DFT results

DFT-r2SCAN run on cubic Sc6AlFeO2 (#225) (remark: doubtful: the cell and its end members may not have kept one structure) finished: energy of mixing ΔE_mix (reference states: Sc3AlO and Sc3FeO, both in space group Pm-3m) = -11.47 meV atom⁻¹